[rev-vdW-DF2] reaction Mo(CH2CHCH2)Cp(CO)2* → Mo(cyclo[CCHCHCHCH])(CH2CHCH2)(CO)2* + H* on Mo(110) precovered with 4.6 H per nm², supercell area of 1.75 nm² (remark: this method missed its lab check on clean surfaces' barriers; a bond is so stretched that an adsorbate may be little more than its pieces; an adsorbed state may be short-lived; the barrier may be far too high, as the path may not begin at the reactant's lowest pose): activation barrier relative to the adsorbed reactant = 1.06 eV